First-principles data

| crystal | symmetry | system | method | result |
|---|---|---|---|---|
| Al₃Hf₉Li₃Ni₃Pd₅PtSn₆ | No. 8 | - | r²SCAN | average volume per atom 18.2 Å3/atom |
| SiTe2 | I41/a | (112) surface | r2SCAN+rVV10 | γ_surf 0.21 J/m² |
| Rb4Tl2PbHg8CdS16 | F222 | interstitial Ag | r²SCAN | Ag–host binding energy for a single guest atom -0.23 eV; ΔV_rel(Ag_i) 29.3 Å^3; net spin moment change of the simulation cell after inserting one silver atom 1 Bohr magnetons |
| Ba3Nd2Ag2O5Te2 | Cmc21 | - | r²SCAN | E_form -2.42 eV/atom |
| Al₄Ce | No. 74 | - | r²SCAN | modulus of elasticity in shear 52 GPa; elastic modulus 125 GPa |
| (310) Bi₂GeO₅ surface | No. 36 | - | r²SCAN | E_vac − E_VBM 6.40 eV |
| Li2HfN2 | P63mc | - | r²SCAN | average volume per atom 10.1 Å3/atom |
| AsHfMnO₈ | No. 11 | - | r2SCAN+rVV10 | magnetic moment per atom 0.00 μB/atom |